an isolated pair of neutral S and Hg atoms, lowest electronic state found, classical scattering by the repulsive part of the potential, by centre-of-mass energy by scalar-relativistic LDA (remark: not checked against measurements) -> transport cross section at 100 eV 4.15 Å², transport cross section at 300 eV 2.62 Å², transport cross section at 1000 eV 1.44 Å², transport cross section at 3000 eV 0.731 Å²
bare Ir(111) surface, reaction SiH2Cl2 → SiH2Cl* + Cl* (dissociative adsorption), 1.02 nm² cell by r2SCAN+rVV10 (remark: not checked against measurements; other bonds change too) -> energy change on going from the separated reactants to the product -2.68 eV
2×1-reconstructed Si(100) with both atoms of each dimer terminated by one H apiece, reaction MoO2Cl2 → MoO2Cl* + Cl* (opening one of the surface's Si-Si bonds), 1.18 nm² cell by optB88-vdW//r2SCAN+rVV10 (remark: not checked against measurements; other bonds change too) -> ΔE_rxn (separated reactants → adsorbed products) -0.14 eV
bare Mo(110), H2 adsorbed on a full inhibitor layer of acetylacetone (enol) (bound by Hacac → C5H7O2* + ½ H2; 3.3 per nm²), 1.54 nm² cell by r2SCAN+rVV10 (remark: this method missed its lab check on layers' densities and losses) -> molecular E_ads, negative for exothermic adsorption -0.05 eV
amorphous SiO2 with 4.1 OH per nm², bis(2,4-dimethylpentadienyl)ruthenium adsorbed on a full inhibitor layer of bis(dimethylamino)dimethylsilane (bound by SiMe2(NMe2)2 + H* → SiC4H12N* + C2H7N; 2.1 per nm²), 1.45 nm² cell, gas at 10 Pa by transition-state theory on ωB97M-V//r2SCAN+rVV10 (remark: not checked against measurements; one patch of a glass that a learned potential made; the slab has a lower form; with estimated vibrations) -> lg θ_eq for molecular adsorption at 250 °C, with no reactions considered -6.4
tetragonal TaAs (I4₁md, #109), free-standing (100) slab, 0.69 nm thick,, 4 atomic layers, 300 K, current along [001] by RPBE on rescaled r2SCAN geometries (remark: not checked against measurements; very sensitive to the Fermi level) -> ballistic-limit G/W (chemical potential shift Δμ = -0.2 eV) 2.28 G₀/nm, ballistic-limit G/W (chemical potential shift Δμ = -0.1 eV) 1.50 G₀/nm, ballistic-limit G/W (chemical potential shift Δμ = +0.1 eV) 1.79 G₀/nm, ballistic-limit G/W (chemical potential shift Δμ = +0.2 eV) 2.79 G₀/nm
gas-phase reaction [Ge(NH2)2]2 → 2 Ge(NH2)2 by a collision-limit estimate on ωB97M-V//PBE0-D3(BJ) (remark: not checked against measurements; at the collision or kT/h limit) -> log₁₀ of the upper-bound high-pressure-limit rate coefficient in s⁻¹ at 400 °C 13.1
bare W(110) surface, reaction Ru(tmm)(CO)3 → C7H5O3Ru* + H* (by C-H scission; Ru(tmm)(CO)3 = tricarbonyl(trimethylenemethane)ruthenium) at a full inhibitor layer of pyridine (bound by pyridine → C5H4N* + ½ H2; 4.7 per nm²), less one molecule per cell,, 1.48 nm² cell by r2SCAN+rVV10 (remark: not checked against measurements; the inhibitors move aside, over an unknown barrier) -> ΔE_rxn (separated reactants → adsorbed products) -1.02 eV
the reaction CHNH* → HCN* + H* on N/Ti-terminated TiN(100) by rev-vdW-DF2 (remark: this method missed its lab check) -> reaction barrier measured from the adsorbed reactant 1.56 eV
BN (F-43m), interstitial Zn, charge +2 by GGA-PBEsol (remark: from a small supercell, whose images affect the defect strongly) -> on-site spring constant k_min of zinc in the most compliant direction 11.4 eV/Å², on-site force constant of Zn along the intermediate principal axis 31.0 eV/Å², largest eigenvalue of the on-site force-constant matrix of Zn 46.1 eV/Å²
O vacancy near the amorphous SiO₂/amorphous InGaZnO₄ interface (model 2), 6.6 Å into the amorphous InGaZnO4 from interface 1, total charge +2, reaction: H in the O vacancy + H on a nearby anion → the vacancy + H2 by HISS (remark: one path at one site in one model; the reactants have a lower arrangement; not checked against measurements) -> forward reaction barrier 1.62 eV
interstitial N at the coincidence interface of Pnma NiSi(010) with Ta-terminated WC-type TaN(0001), one solute atom per 1.42 nm², matched at 5:19 surface cells, rotated by 7.4°, TaN strained by 3.5% and -3% by RPBE (remark: the same calculation in r2SCAN missed its lab check; an idealized interface, with no sites tried inside the TaN; the conductor would break within itself first) -> change in ideal work of separation per segregant atom, Rice-Wang thermodynamic model, segregant on the NiSi fracture surface (negative if embrittling) 0.49 eV
gaseous ZrCpBr2⁻, triplet, anion of: dibromo(cyclopentadienyl)zirconium by ωB97X-D3(BJ) (remark: a ground state's spin is unsure) -> minimum Zr–C distance between central atom and ligand 2.414 Å, longest center-to-ligand Zr–C distance 2.488 Å, distance between the central Zr atom and a coordinating Br atom 2.639 Å, θ(Br–Zr–Br) 110 °, smallest Br–Zr–Cp(centroid) angle 122 °, maximum Br–Zr–Cp_cent angle 128 °
Cu₂O(100) with a bridging OH density of 5.6 nm⁻², as a model of the native oxide on Cu, inhibitor layer of butanal (bound by butanal → C4H8O*), 1.43 nm² cell by r2SCAN+rVV10 (remark: this method missed its lab check on layers' densities and losses; sensitive to the site; this layer may not form) -> θ_sat, until sites run out or further molecules gain over 0.5 eV less than the first 5.6 molecules per nm²
(benzene)(1,3-cyclohexadiene)ruthenium adsorbed on bare RuO2(110), coverage 0.85 per nm², reacted: 1 of its C on 1 O, rearranged, and in the adsorbate 1 C-H bond opened and 1 Ru-H bond formed by rev-vdW-DF2 (remark: the same calculation in r2SCAN+rVV10 missed its lab check; other products may be lower) -> reactive adsorption energy from the gas (negative if exothermic) -1.60 eV
amorphous 4:2:3 indium-gallium-zinc oxide, O atom (bonded to 3 In at 2.09 to 2.12 Å), defect-free, quenched sample 1 by r2SCAN with semicore states (remark: such values missed their lab check; a learned potential made the glass; the sign means little, as η is near 1) -> ¹⁷O QCC (C_Q) -4.09 MHz